## NaBiO3 in Pnma, #62
DFT-r2SCAN results
computed lowest direct bandgap: 0.87 eV

## W3Se4S2 in P-6m2, #187
r²SCAN, averaged at 300 K results
mean hole effective mass mh*: 0.96 m_0

## GeOS in Cmc21, #36
r²SCAN+rVV10 results
static relative permittivity: 7.0

## SbIO2F4 in C2, #5, element: I
PET-MAD, harmonic (on a structure that the potential relaxed and DFT didn't) results
minimum optical mode frequency at Γ from a machine-learning force field (MLFF, imaginary modes negative): 29 cm-1
maximum phonon frequency at Γ from a machine-learned interatomic potential (no NAC): 749 cm-1
lowest vibrational wavenumber among modes that double the unit cell (machine-learned force field, negative when imaginary): 19 cm-1
frequency of the most unstable phonon mode with a machine-learned interatomic potential (negative, or 0 if all modes are stable): -18 cm-1
upper limit of the phonon spectrum predicted by an ML potential: 754 cm-1

## Na3Pb2Cl7 in Cm, #8
DFT-PBEsol results
E_f: -1.52 eV atom⁻¹

## La2CI in P63/mmc, #194
DFT-PBEsol results
atomic volume: 26.0 Å^3/atom

## La3NbSb5 in P63/mcm, #193
r²SCAN+rVV10 results
net magnetic moment μ: 0.00 μB per atom

## Cs3LiAg2Te3 in Cmcm, #63
r²SCAN+rVV10 results
atomic volume: 36.7 Å^3/atom

## LuRuSi in Pnma
r²SCAN, from the optical spectrum results
intraband plasma frequency: 3.23 eV

## Sn2OF2 in C2/m, #12
an independent-particle absorption spectrum (r²SCAN, shifted to HSE06's gap) results
refractive-index anisotropy at 589 nm: 0.211
real refractive index (589 nm): 2.15
computed offset of the absorption edge above Eg: 0.12 eV

## CsLuO2 in Ima2, #46
DFT-r2SCAN results
net magnetic moment μ: 0.00 μB per atom

## Li5Sn in P6/mmm, #191
DFT-r2SCAN results
net magnetic moment μ: 0.00 μB per atom

## Sr3Ru(CN)4 in Cm, #8
PBEsol, harmonic results
softest optical mode frequency at q = 0 in GGA-PBEsol (negative if unstable): 52 cm-1
highest Γ-point phonon frequency without LO-TO splitting (PBEsol): 1860 cm-1
lowest cell-doubling zone-boundary phonon frequency from PBEsol (imaginary frequencies given as negative): -47 cm-1
GGA-PBEsol frequency of the leading phonon instability (negative, 0 if absent): -47 cm-1
maximum lattice vibrational frequency at the PBEsol level: 1895 cm-1

## Rb9Tl7V8O28 in P3m1, #156
DFT-r2SCAN results
atomic volume: 18.9 Å^3/atom

## Al2TeS2 in Cmc21, #36
r²SCAN+rVV10 results
atomic volume: 25.3 Å^3/atom

## WSCl4 in I4
r²SCAN+D4, at 0 K, by one route results
spontaneous polarization Ps: 56.7 μC/cm²